First-principles data

## ScZr2TiN4 [P2/m]
DFT (r2SCAN) results
nitrogen 2p occupation number per atom: 4.2
centroid of the occupied N 2p PDOS (EF = 0): -5.02 eV

## ZrAuIn2 [P4/mmm]
DFT (r2SCAN) results
indium 5p occupation number per atom: 2.2
centroid of the occupied In 5p PDOS (EF = 0): -3.46 eV

## KBa2P5 [Cmc21]
r2SCAN+rVV10 results
potassium 3p occupation number per atom: 6.0
VBM-referenced center of mass of the occupied K 3p partial DOS: -15.02 eV
barium 5p occupation number per atom: 6.0
VBM-referenced center of mass of the occupied Ba 5p partial DOS: -13.60 eV
phosphorus 3p occupation number per atom: 4.0
VBM-referenced center of mass of the occupied P 3p partial DOS: -3.39 eV

## Au2HfTe3 [P21/m]
r2SCAN+rVV10 results
tellurium 5p occupation number per atom: 4.3
centroid of the occupied Te 5p PDOS (EF = 0): -3.60 eV

## Sr2Ca4Bi3F2 [I4/mmm]
r2SCAN+rVV10 results
bismuth 6s occupation number per atom: 1.8
centroid of the occupied Bi 6s PDOS (EF = 0): -11.75 eV
bismuth 6p occupation number per atom: 4.9
centroid of the occupied Bi 6p PDOS (EF = 0): -3.22 eV
fluorine 2p occupation number per atom: 5.8
centroid of the occupied F 2p PDOS (EF = 0): -8.96 eV

## VFe3Si2 [P-3m1]
DFT (r2SCAN) results
vanadium 3d occupation number per atom: 3.9
centroid of the occupied V 3d PDOS (EF = 0): -3.19 eV
iron 3d occupation number per atom: 7.1
centroid of the occupied Fe 3d PDOS (EF = 0): -2.50 eV
silicon 3p occupation number per atom: 3.0
centroid of the occupied Si 3p PDOS (EF = 0): -5.34 eV

## Rh14IrCu [Amm2]
DFT (r2SCAN) results
rhodium 4d occupation number per atom: 8.1
centroid of the occupied Rh 4d PDOS (EF = 0): -3.12 eV
iridium 5d occupation number per atom: 7.8
centroid of the occupied Ir 5d PDOS (EF = 0): -3.58 eV
copper 3d occupation number per atom: 9.7
centroid of the occupied Cu 3d PDOS (EF = 0): -2.66 eV

## Y6BiAs2Se3 [C2/m]
r2SCAN+rVV10 results
yttrium 4d occupation number per atom: 2.1
bismuth 6s occupation number per atom: 1.5
centroid of the occupied Bi 6s PDOS (EF = 0): -11.54 eV
bismuth 6p occupation number per atom: 3.8
centroid of the occupied Bi 6p PDOS (EF = 0): -2.84 eV
arsenic 4s occupation number per atom: 1.5

## LaPtGa [Pnma]
DFT (r2SCAN) results
gallium 4s occupation number per atom: 1.2
centroid of the occupied Ga 4s PDOS (EF = 0): -6.45 eV
gallium 4p occupation number per atom: 2.0
centroid of the occupied Ga 4p PDOS (EF = 0): -2.70 eV

## C16H14CdN6S4 [P-1]
r2SCAN+rVV10 results
hydrogen 1s occupation number per atom: 0.6
VBM-referenced center of mass of the occupied H 1s partial DOS: -6.34 eV
sulfur 3p occupation number per atom: 4.3
VBM-referenced center of mass of the occupied S 3p partial DOS: -1.82 eV

## Zr2RhPt9 [P4/mmm]
DFT (r2SCAN) results
zirconium 4d occupation number per atom: 2.9
centroid of the occupied Zr 4d PDOS (EF = 0): -3.86 eV
rhodium 4d occupation number per atom: 8.2
centroid of the occupied Rh 4d PDOS (EF = 0): -2.34 eV
platinum 5d occupation number per atom: 8.9
centroid of the occupied Pt 5d PDOS (EF = 0): -3.61 eV

## CrV3Sb2(PO4)6 [P1]
r2SCAN+U results
antimony 5p occupation number per atom: 1.3
VBM-referenced center of mass of the occupied Sb 5p partial DOS: -5.89 eV
phosphorus 3p occupation number per atom: 1.0
VBM-referenced center of mass of the occupied P 3p partial DOS: -6.74 eV
oxygen 2p occupation number per atom: 5.0
VBM-referenced center of mass of the occupied O 2p partial DOS: -4.66 eV